DFT-r2SCAN gives the (110) surface of Co5CuGa4 (P4/mmm) (8.0 Å film) a density of states within about 0.2 eV of the Fermi level of 0.500 states/eV per atom, a spin polarisation near the Fermi level of -21.21 % and a largest spin moment on one atom of 1.846 μB.
DFT-r2SCAN predicts that an Y$_2$CrMoCSi$_2$(010) slab (Cm) (film 5.6 angstroms in thickness) (remark: doubtful) has a density of states within about 0.2 eV of the Fermi level of 0.454 states/eV per atom, a spin polarisation near the Fermi level of 6.44 % and a largest spin moment on one atom of 2.718 μB.
DFT-HSE06 predicts that an Y$_3$Pt$_2$AgIn$_3$(10-10) slab (P-62m) (film 20.0 angstroms in thickness) (remark: doubtful) has a density of states within about 0.2 eV of the Fermi level of 0.429 states/eV per atom.
DFT-r2SCAN predicts that a PtPd$_3$Au$_2$(110) slab (P4/mmm) (film 11.9 angstroms in thickness) has a density of states within about 0.2 eV of the Fermi level of 1.160 states/eV per atom.